{"formula": "alpha-cristobalite SiO2 (101) surface carrying 4.9 × 10¹⁴ single silanols/cm²", "case": "band of the O-H stretch of OH bonded to Zr (the 2nd highest in wavenumber of 3 such; one mode per cell) at the reacting site before the step Zr-O-H* + HfCl4 → Zr-O-HfCl3* + HCl (earlier: ZrCl4 binds at O-H and loses Cl as HCl, then H2O replaces the grafted group's Cl with OH, releasing HCl (three times)), 1.6 nm² cell", "xc": "PBEsol", "remark": "not checked against measurements", "surface-normal component of the infrared intensity per cell [km/mol]": 0.5}